DFT results

compound & space group & case & theory & remark & result & observed \\
\hline
FeSi₆₄ & P4̄3m, #215 & - & DFT (r2SCAN) & - & volume 19.9 Å³/atom & - \\
Hg5Cd12GeSe6S12 & P1 & - & r²SCAN+rVV10 & - & net moment 0.00 μB/atom & - \\
holmium digermanate & P4₁2₁2, #92 & - & hybrid DFT (HSE06) & 4f levels left out & theoretical least direct gap 5.77 eV & - \\
BaThCuZnSi₂ & P2₁/m, #11 & - & DFT (r2SCAN) & - & mean energy of a set of vacancies 1.77 eV & - \\
aluminium tetraoxycarbide & Cmc2₁, #36 & - & G₀W₀@r²SCAN & - & theoretical band gap by G0W0 6.27 eV & - \\
Sr₂Bi & P4/nmm, #129 & - & DFT (r2SCAN) & - & net moment 0.00 μB/atom & - \\
La₃Bi₅O₁₂ & P2₁, #4 & - & r²SCAN+U & - & energy of formation -2.28 eV/atom & - \\
Cu₁₆Zn₈ThGe₇S₃₂ & Cm, #8 & - & B3LYP & - & theoretical band gap 1.55 eV & - \\
Ca4V2O9 & P21/m & (001) surface & r²SCAN+U & - & ionization energy 5.10 eV & - \\
ScAlO3 perovskite & Pnma & - & hybrid DFT (HSE06) & - & theoretical least direct gap 6.75 eV & - \\
La₂(CN₂)₃ & C2/m, #12 & - & hybrid DFT (HSE06) & - & net moment 0.00 μB/atom & - \\
zinc-blende GaAs & F-43m & - & r²SCAN+rVV10 & - & theoretical least direct gap 1.03 eV & band gap = 1.4 eV (cubic, 298 K) \\
Dy2O3 & R-3c & (0001) surface & DFT (r2SCAN) & - & surface energy 1.65 J/m2 & - \\
CaAl₂Te₄ & I422, #97 & - & G₀W₀@r²SCAN (with r²SCAN's spin-orbit coupling added) & - & theoretical least direct gap by G0W0 with spin-orbit coupling 2.68 eV; theoretical excess of the least direct gap over the band gap by G0W0 with spin-orbit coupling 0.28 eV & - \\
Nb₂Te & P4/nmm, #129 & - & r²SCAN+D4 & - & bulk modulus 66 GPa & - \\
HfTa₃Ge₄Sb₃Te & P4mm, #99 & - & DFT (r2SCAN) & - & net moment 0.00 μB/atom & - \\
Ta₃GeSi₅(201) slab & C2, #5 & - & DFT (r2SCAN) & - & adsorption energy of whole N2 in r2SCAN -0.95 eV & - \\
PbBiMn₂AlO₈(201) slab & Cm, #8 & - & r²SCAN+rVV10 & - & surface energy 0.88 J/m2 & - \\
delafossite AgCoO2 & R-3m & - & r²SCAN+U & - & density 7.57 g/cm³; energy above competing phases -84 meV/atom & - \\
Nb5WBi2 & P4mm & - & DFT (r2SCAN) & - & net moment 0.00 μB/atom & - \\
ScTi₄N₄ & I4/m, #87 & - & DFT (r2SCAN) & - & density 4.94 g/cm³; energy above competing phases 37 meV/atom; cohesive energy 6.47 eV/atom; states at Fermi level 0.32 per eV per atom & - \\
cadmium hydroxide chloride(101̄0) slab & P6₃mc, #186 & - & DD-RSH-CAM, as a correction to r²SCAN+rVV10 & - & ionisation energy by DD-RSH-CAM 9.47 eV; electron affinity by DD-RSH-CAM 3.79 eV & - \\
ZnGaAlTeSe3 & P1 & - & the study of doping limits (r²SCAN+rVV10, against HSE06's band edges) & - & p-type doping limit above the valence-band top 0.69 eV; n-type doping limit below the conduction-band bottom 0.72 eV; lower doping limit 0.69 eV & - \\
KNa₂BiO₄ & C2/m, #12 & - & hybrid DFT (HSE06) & - & theoretical least direct gap 2.51 eV; theoretical band gap with spin-orbit coupling 2.51 eV & - \\